{"compound": "BaNi2P2", "space_group": "I4/mmm", "method": "r2SCAN+rVV10", "magnetic moment [μB/atom]": 0.0}
{"compound": "LaC9", "space_group": "P-3m1", "method": "DFT (r2SCAN)", "magnetic moment [μB/atom]": 0.0}
{"compound": "MgZnTiO4", "space_group": "Imma", "method": "DFT (r2SCAN)", "magnetic moment [μB/atom]": 0.0}
{"compound": "YNiP", "space_group": "P6_3/mmc", "method": "DFT (r2SCAN)", "magnetic moment [μB/atom]": 0.0}
{"compound": "beryllium tetrafluoroborate", "space_group": "I4_122", "method": "DFT (r2SCAN)", "magnetic moment [μB/atom]": 0.0}
{"compound": "P2Te3", "space_group": "Cm", "method": "r2SCAN+D4", "magnetic moment [μB/atom]": 0.0}
{"compound": "Pb2WO5", "space_group": "P4mm", "method": "vdW-DF-cx", "magnetic moment [μB/atom]": 0.0}
{"compound": "orthorhombic perovskite NaCoF3", "method": "DFT (PBE)", "magnetic moment [μB/atom]": 0.0}
{"compound": "Ta6TeSe2", "space_group": "C2/m", "method": "r2SCAN+rVV10", "magnetic moment [μB/atom]": 0.0}
{"compound": "NaEuPt2Tl", "space_group": "Cc", "method": "DFT (r2SCAN)", "magnetic moment [μB/atom]": 1.4}
{"compound": "CsFeF4", "space_group": "P4/nmm", "method": "r2SCAN+U", "magnetic moment [μB/atom]": 0.0}
{"compound": "Lu2ScTl3", "space_group": "Cmmm", "method": "DFT (r2SCAN)", "magnetic moment [μB/atom]": 0.0}
{"compound": "Ba4Cu3ScO8", "space_group": "I4/mmm", "method": "r2SCANh", "magnetic moment [μB/atom]": 0.0}
{"compound": "YPt4Ga", "space_group": "P-6m2", "method": "DFT (r2SCAN)", "magnetic moment [μB/atom]": 0.0}
{"compound": "Na2LiRhH4", "space_group": "I4/mmm", "method": "PBE0", "magnetic moment [μB/atom]": 0.0}
{"compound": "Mg4Hg2CdF12", "space_group": "P-31m", "method": "DFT (r2SCAN)", "magnetic moment [μB/atom]": 0.0}
{"compound": "zinc(II) hydroxide", "space_group": "Pmn2_1", "method": "DFT (r2SCAN)", "magnetic moment [μB/atom]": 0.0}
{"compound": "mixed-valence perovskite CsAuCl3", "method": "DFT (PBE)", "magnetic moment [μB/atom]": 0.0}
{"compound": "double perovskite NaLa2IrO6", "method": "DFT (r2SCAN)", "remark": "the magnetic order is undecided", "magnetic moment [μB/atom]": 0.2}
{"compound": "GdZnAl", "space_group": "P6_3/mmc", "method": "DFT (r2SCAN)", "magnetic moment [μB/atom]": 2.5}
{"compound": "Li3TaS4", "space_group": "P-43m", "method": "r2SCAN+rVV10", "magnetic moment [μB/atom]": 0.0}
{"compound": "S4O5F8", "space_group": "P1", "method": "r2SCAN+D4", "magnetic moment [μB/atom]": 0.0}
{"compound": "Li2PrSb2", "space_group": "P4/nmm", "method": "r2SCAN+rVV10", "remark": "4f moments left out", "magnetic moment [μB/atom]": 0.0}
{"compound": "BaPr2NiO5", "space_group": "Immm", "method": "r2SCAN+U", "remark": "4f moments left out", "magnetic moment [μB/atom]": 0.0}
{"compound": "GdMg6", "space_group": "R-3m", "method": "DFT (PBE)", "magnetic moment [μB/atom]": 0.0}
{"compound": "TlHg2SbTe4", "space_group": "P-3m1", "method": "r2SCAN+rVV10", "magnetic moment [μB/atom]": 0.0}
{"compound": "Ni2Be12C3", "space_group": "I4/mmm", "method": "DFT (r2SCAN)", "magnetic moment [μB/atom]": 0.0}
{"compound": "rubidium peroxide", "space_group": "P6_3/mmc", "method": "DFT (r2SCAN)", "magnetic moment [μB/atom]": 0.0}
{"compound": "Ni5Al3", "space_group": "Cmmm", "method": "DFT (PBE)", "magnetic moment [μB/atom]": 0.0}
{"compound": "Ba2Pt", "space_group": "Pnnm", "method": "DFT (PBE)", "magnetic moment [μB/atom]": 0.0}
{"compound": "Ta3NbO6", "space_group": "R-3", "method": "DFT (r2SCAN)", "magnetic moment [μB/atom]": 0.0}
{"compound": "lithium barium phosphate", "space_group": "P6_3", "method": "hybrid DFT (HSE06)", "magnetic moment [μB/atom]": 0.0}